First-principles data

Compound & Space group & Case & Method & Result \\
\hline
Ba8Sr2Ca & #2 & - & r2SCAN meta-GGA & lattice constant a 7.025 Å; b-axis lattice constant 8.200 Å; cell length c 12.16 Å \\
ScGa2AlO6 & #15 & point defect F_O (next to 1 Al, 1 Ga and 2 Sc), 4.17% F-doped & r2SCAN meta-GGA & lattice constant a 9.448 Å; b-axis lattice constant 8.963 Å; cell length c 5.222 Å; average distance from the dopant site to its 4 nearest neighbors 2.236 Å; relative change in mean atomic volume 1.782 % \\
YBiO3 & #148 & - & HSE06 hybrid DFT & lattice constant a 6.007 Å; cell length c 14.84 Å; theoretical density 7.430 g/cc; average distance from each atom to its closest neighbor 2.223 Å; smallest interatomic separation 2.222 Å \\
SrP3 & #12 & point defect As_P (site 2 of 4), 1 out of 24 & r2SCAN meta-GGA & lattice constant a 11.56 Å; b-axis lattice constant 7.473 Å; cell length c 8.616 Å; average distance from the dopant site to its 3 nearest neighbors 2.332 Å; relative change in mean atomic volume 0.616 % \\
Hf2ZrNi & P4/mmm & - & r2SCAN meta-GGA & lattice constant a 3.188 Å; cell length c 7.500 Å \\
CsCl-type TiCo & - & point defect Ag_Ti, 6.25% Ag-doped & r2SCAN meta-GGA & lattice constant a 2.987 Å; average distance from the dopant site to its 8 nearest neighbors 2.693 Å; relative change in mean atomic volume -0.213 % \\
Ca2Pt7ZnP3 & I-4m2 & Au substituting for Pt (site 1 of 4), 1 in 14 & r2SCAN meta-GGA & lattice constant a 4.028 Å; cell length c 26.88 Å; average distance from the dopant site to its 12 nearest neighbors 2.839 Å; relative change in mean atomic volume 0.685 % \\
Ti2Ru3IrAl2 & #123 & point defect Mo_Ru (next to 4 Al and 4 Ti), 1 out of 12 & r2SCAN meta-GGA & lattice constant a 3.035 Å; cell length c 12.14 Å; average distance from the dopant site to its 8 nearest neighbors 2.638 Å; relative change in mean atomic volume 0.721 % \\
BaPdS2 & #63 & - & r2SCAN meta-GGA & lattice constant a 6.825 Å; b-axis lattice constant 10.71 Å; cell length c 5.653 Å; theoretical density 4.949 g/cc; average distance from each atom to its closest neighbor 2.569 Å; average bond length from S to its 2 closest atoms 2.371 Å \\
MnPd3Al4 & P4/mmm & Co substituting for Mn, 1 in 4 & DFT (PBEsol) & lattice constant a 2.962 Å; cell length c 12.32 Å; average distance from the dopant site to its 8 nearest neighbors 2.479 Å; relative change in mean atomic volume -0.542 % \\
NiCu8 & #139 & - & DFT (PBEsol) & lattice constant a 7.521 Å; cell length c 3.556 Å \\
TaMo3S3Se5 & #156 & - & rev-vdW-DF2 & lattice constant a 3.290 Å; cell length c 25.45 Å \\